Computed values

Compound & Symmetry & System & Method & Result \\
\hline
α-diplatinum silicide & - & substitutional zinc on the platinum site, 3.12% Zn-doped & DFT (LDA) & DOS within ~0.4 eV of E_F 0.309 states/eV per atom \\
monoclinic Hf8C3N2 & C2/m & neutral hafnium-site vacancy (next to 3 C and 1 N), 26-atom supercell & SCAN+rVV10 & DOS within ~0.4 eV of E_F 0.376 states/eV per atom \\
rock-salt titanium monocarbide & - & substitutional selenium on the carbon site, 1 out of 27 & DFT-PBEsol & DOS within ~0.4 eV of E_F 0.194 states/eV per atom \\
Ca2NiAuN & P4/mmm & neutral Ca vacancy, 30-atom cell & DFT-PBEsol & DOS within ~0.4 eV of E_F 0.463 states/eV per atom \\
tetragonal Y-Mn-Al compound YMn4Al8 & I4/mmm & substitutional iron on the manganese site, 12.5% Fe-doped & DFT (LDA) & DOS within ~0.4 eV of E_F 0.774 states/eV per atom; near-E_F spin polarization -8.95 %; M_tot per cell 14.54 Bohr magnetons; highest spin moment of any atom 2.002 Bohr magnetons \\
triclinic Sr2Ni2SbAsN & P1 & - & WC & DOS within ~0.4 eV of E_F 0.609 states/eV per atom \\
monoclinic Pt6Ge3Si & C2/m & neutral platinum on the germanium site (8-fold site), 30-atom supercell & r2SCAN+SOC & DOS within ~0.4 eV of E_F 0.334 states/eV per atom \\
tetragonal La-Au-Ga-Sn compound LaAu5Ga2Sn & P4/mmm & substitutional zinc on the gallium site, 1 out of 8 & DFT-r2SCAN & DOS within ~0.4 eV of E_F 0.386 states/eV per atom \\